{"compound": "Tl3IF2", "space_group": "P21/m", "method": "r2SCAN+rVV10", "mean Bader charge (Tl) [e]": 0.73, "mean Bader charge (I) [e]": -0.62, "mean Bader charge (F) [e]": -0.79}
{"compound": "C6H9GdO9", "space_group": "P21", "method": "r2SCAN+rVV10", "mean Bader charge (Gd) [e]": 2.30, "mean Bader charge (H) [e]": 0.27, "mean Bader charge (C) [e]": 1.10, "mean Bader charge (O) [e]": -1.26}
{"compound": "GeF4", "space_group": "I4/mmm", "method": "r2SCAN+rVV10", "mean Bader charge (Ge) [e]": 2.82, "mean Bader charge (F) [e]": -0.71}
{"compound": "Sn2SeS3", "space_group": "R-3m", "method": "r2SCAN+rVV10", "mean Bader charge (Sn) [e]": 1.61, "mean Bader charge (Se) [e]": -0.67, "mean Bader charge (S) [e]": -0.85}
{"compound": "Cs3AcPu2Te6", "space_group": "C2/m", "method": "r2SCAN+rVV10", "mean Bader charge (Cs) [e]": 0.76, "mean Bader charge (Ac) [e]": 1.91, "mean Bader charge (Pu) [e]": 1.64, "mean Bader charge (Te) [e]": -1.25}
{"compound": "Hf3Pd4As4", "space_group": "Pm", "method": "DFT (r2SCAN)", "mean Bader charge (Hf) [e]": 1.75, "mean Bader charge (Pd) [e]": -0.47, "mean Bader charge (As) [e]": -0.84}
{"compound": "Ti4C2SbAs", "space_group": "P-6m2", "method": "DFT (r2SCAN)", "mean Bader charge (Ti) [e]": 1.55, "mean Bader charge (C) [e]": -2.05, "mean Bader charge (Sb) [e]": -0.90, "mean Bader charge (As) [e]": -1.19}
{"compound": "YRuRhP2", "space_group": "I-4m2", "method": "DFT (r2SCAN)", "mean Bader charge (Y) [e]": 1.75, "mean Bader charge (Ru) [e]": -0.26, "mean Bader charge (Rh) [e]": -0.42, "mean Bader charge (P) [e]": -0.53}